Calculated properties

Calculations on an iridium atom occupying a silicon lattice site in alpha-quartz silicon(IV) oxide (charge 0, spin 3/2, about C1 symmetry, nucleus: O with 1 Si at 1.61 Å and 1 Ir at 1.84 Å, part of the defect, 1.84 Å from the atom with the most spin) with r2SCAN on HSE06 geometries yield a ¹⁷O quadrupole coupling constant of -4.70 MHz and a ∫(ρ↑ − ρ↓) dV over the atom's Voronoi cell of 0.273 electrons.
Calculations on an O atom (bonded to 1 In, 1 Ga and 2 Zn; 3.90 Å from the defect) at interstitial H (charge -1; as a hydroxyl; nearest metals Ga at 2.6 Å, Zn at 2.6 Å, Zn at 2.8 Å, In at 2.9 Å and In at 3.1 Å) in amorphous form of InGaZnO₄ with LAK on r2SCAN geometries (remark: such values missed their lab check; a learned potential made the glass; metals trap two of the electrons, and in HSE06 such forms are almost never as stable as charge +1) yield a C_Q(¹⁷O) of 2.81 MHz.